r2SCAN+rVV10 with HSE06 band edges gives a NiBr2(0001)/MoSe2(0001) heterostructure a valence band offset (NiBr2 relative to MoSe2) of -1.83 eV and a conduction band offset (NiBr2 relative to MoSe2) of 0.0474 eV.
r2SCAN+rVV10 predicts that Ta2O5(100)/BaSb2O6(11-20), lattice match 2 has a work of separation (WoS) of 1.41 J/m^2, a shortest nearest-neighbor distance across the interface of 1.99 Å and a potential step due to the interface dipole of 1.19 eV.
r2SCAN+rVV10 gives I4/mmm HfH2(101) on P63/mmc Mo2GaC(0001) a work of separation (WoS) of 3.88 J/m^2, a shortest nearest-neighbor distance across the interface of 1.85 Å and a contact potential difference Φ(HfH2) − Φ(Mo2GaC) of -1.00 eV.
r2SCAN+rVV10 predicts that GeSe(100)/ScPdSb(110) has a work of separation (WoS) of 0.899 J/m^2, a shortest nearest-neighbor distance across the interface of 2.49 Å and a potential step due to the interface dipole of -0.107 eV.
r2SCAN+rVV10 with HSE06 band edges gives a KMgF3(100)/RuS2(100) heterostructure a valence band offset (KMgF3 relative to RuS2) of -2.80 eV and a conduction band offset (KMgF3 relative to RuS2) of 5.25 eV.
r2SCAN+rVV10 gives the TaSe2/ML SnO contact a work of adhesion W_adh for rigid separation of 0.247 J/m^2, a monolayer–substrate separation of 3.53 Å, a work function Φ of the contact of 5.61 eV and a vacuum level shift on adding the 2D layer of -0.415 eV.
r2SCAN+rVV10 with HSE06 band edges predicts that a Co2FeAl(100) contact to YCuS2(100), lattice match 2 (remark: this method failed a lab check: a barrier's change between two metals on one substrate) has a Schottky barrier Φ_n of 0.871 eV and a Schottky barrier Φ_p of 1.78 eV.
r2SCAN+rVV10 gives Rb2Se(111)/Ta3N5(110) a work of separation (WoS) of 0.538 J/m^2, a shortest nearest-neighbor distance across the interface of 2.81 Å and a potential step due to the interface dipole of -2.74 eV.